Computed values

LAK predicts that Li$_{12}$Cl$_{9}$I$_{2}$Br (C2/m) (remark: doubtful: it includes the strain energy of another functional's geometry) has an energy of mixing from Li4Cl3Br and Li4Cl3I in the R-3m structure of 0.901 meV/atom.